Computed values

DFT-r2SCAN predicts that Na$_{2}$GeP$_{2}$ (Ibam, #72) has a formation energy of -0.4 eV/atom.